Computed values

We ran LAK on r2SCAN geometries on an O atom (neighbours Ga at 1.87 Å (which has 4 O), Ga at 1.91 Å (4 O), Ga at 1.98 Å (4 O); H at 2.28 Å; 2.28 Å from the defect) at interstitial H (charge 0; as H on metal; nearest metals Ga at 2.1 Å, Ga at 2.5 Å, In at 2.5 Å, Ga at 2.6 Å and Ga at 3.1 Å) in amorphous In-Ga-O with In:Ga = 1:2 (remark: a learned potential made the glass; this form is never the stable one in HSE06) and found that its isotropic ¹⁷O hyperfine constant a_iso is -37.5 MHz, its ¹⁷O HFC tensor principal value of least magnitude is -24.9 MHz, its ¹⁷O HFC tensor principal value of intermediate magnitude is -25.2 MHz and its oxygen-17 principal hyperfine parameter A of largest magnitude is -62.4 MHz.
When one Se atom on a free-standing trigonal prismatic (1H) WS2 monolayer with one top-plane S atom removed is calculated with HSE06-D3(BJ) on r2SCAN+rVV10 geometries (remark: r2SCAN+rVV10 missed the one such barrier measured; bonds of the sheet break open; the guest pulls one of the sheet's atoms from its place; the atom probably desorbs more easily than it passes; partly strain, at r2SCAN+rVV10's lattice constant), the barrier to pass through the sheet from where it lands (from above) is 8.65 eV and the barrier to pass through the sheet from where it lands (from below) is 4.34 eV.